Simulation summary

Calculations on a Ga atom (neighbours O at 1.84, 1.85 and 1.87 Å; H at 1.65 Å; nearest metal Ga at 2.98 Å; 1.65 Å from the defect) at an O vacancy holding two H (charge 0; as two H on metals; the missing O was bonded to 3 Ga; nearest metals Ga at 1.6 Å, Ga at 2.1 Å, Ga at 2.4 Å, In at 3.3 Å and Ga at 3.4 Å) in amorphous ternary oxide containing indium and gallium in a mole ratio of 1 to 1 with HSE06 on r2SCAN geometries (remark: such values missed their lab check; a learned potential made the glass; includes a lasting rearrangement of the glass) yield a ⁷¹Ga C_Q of -16.0 MHz and an EFG asymmetry parameter η of 0.38.